DFT results

DFT (LDA) run on monoclinic ZrBa2Li2Se3S2 in No. 12 (remark: doubtful: it includes the strain energy of another functional's geometry) finished: mixing energy relative to Li2Ba2ZrS5 and Li2Ba2ZrSe5 in the C2/m structure = 13.78 meV atom⁻¹